Crystal, Symmetry, Case, Functional, Result
ZnIn2, Cmmm, -, r2SCAN+D3(BJ), density of states within about 0.2 eV of the Fermi level 0.378 states/eV per atom
TaMoSSe3, P3m1, -, r2SCAN+D3(BJ), density of states within about 0.2 eV of the Fermi level 0.428 states/eV per atom
Ni2AuSn, Cmcm, -, rSCAN, density of states within about 0.2 eV of the Fermi level 0.520 states/eV per atom
Cr2AlB, P63/mmc, +1.6% uniaxial strain along [11-20], optB86b-vdW, density of states within about 0.2 eV of the Fermi level 0.874 states/eV per atom
Hf2Mo, Cmcm, "under uniaxial strain of +2% in the [010] direction, other dimensions fixed", HSE12, "density of states within about 0.2 eV of the Fermi level 0.701 states/eV per atom; energy relative to the unstrained cell 5.394 meV/atom; uniaxial stress, positive in tension 4.262 GPa"
AuTe2S, Cm, -, DFT (r2SCAN), "density of states within about 0.2 eV of the Fermi level 0.308 states/eV per atom; mean Fermi velocity 6.466 10⁵ m/s; Drude plasma energy (mean over directions) 3.817 eV; resistivity times mean free path, ρλ (mean over directions) 25.15 10⁻¹⁶ Ω m²"
A15 Ta3Sn, -, -0.5% strain applied along the [111] axis, TPSS, density of states within about 0.2 eV of the Fermi level 1.196 states/eV per atom
TiAuAl, Immm, -, vdW-DF3-opt2, density of states within about 0.2 eV of the Fermi level 0.879 states/eV per atom